trinickel aluminide in Pm-3m, one H atom captured by the Ni monovacancy, H next to 5 Ni, including the vacancy's formation, H taken from H2 gas, removed Ni referred to the pure element | PBEsol on rescaled r²SCAN geometries (remark: not checked against measurements; run without spin, though r2SCAN would give the crystal moments) | energy of solution ΔE_sol (ZPE not included): 0.82 eV | E_sol incl. r2SCAN ZPE: 0.85 eV
Ni/Si-terminated NiSi(111) with adsorbed SiH3 | rev-vdW-DF2 (remark: this method missed its lab check) | ΔE_f [SiH4(g)/H2(g) reference]: -0.88 eV